Calculated properties

MnNbTe4 in No. 10 by r2SCAN+SOC => net spin moment 0.70 μB per atom
Zn6CuFe in No. 123 by r2SCAN+rVV10 (remark: not the ground state) => net spin moment 0.28 μB per atom